| compound | case | theory | remark | ¹¹⁵In quadrupolar coupling constant C_Q [MHz] |
|---|---|---|---|---|
| low-density amorphous InGaZnO₄ (5.53 g/cm³) | In atom (bonded to 6 O; 2.56 Å from the defect) at interstitial H (charge +1; as a hydroxyl; nearest metals Zn at 2.4 Å, Ga at 2.5 Å, Ga at 2.5 Å, In at 2.6 Å and In at 3.0 Å) | LAK on r2SCAN geometries | such values missed their lab check, which had only other elements; a learned potential made the glass | 235 |